DFT results

boundary diffusion of Pt along the commensurate (coincidence) Cu(111)/3C-SiC(111) interface, Si termination, domain-matched at 13:9 surface unit cells, 13.9° twist, SiC carrying strains of -1.4% and -1.4% by DFT-r2SCAN (remark: this method missed its lab check; an idealized interface) → E(substitutional Pt) − E(most stable Pt state there) 0.00 eV, relative stability of the Pt_Cu–V_Cu pair (energy above the most stable Pt state there) 1.00 eV